Computed values

We ran r²SCAN+U on orthorhombic CsScVF6 [Imma, No. 74] and found that its enthalpy of formation is -3.62 eV/atom.